First-principles data

Crystal  System  Method  Remark  Segregation energy from the same sort of site in bulk NiSi (negative if bound) at the most stable site [eV]
cobalt substituted for silicon at the (011) twin boundary in MnP-structured NiSi  GB solute coverage = 1.51 atoms nm⁻²  r2SCAN  not checked against measurements; the solute's site lies off the boundary plane  0.14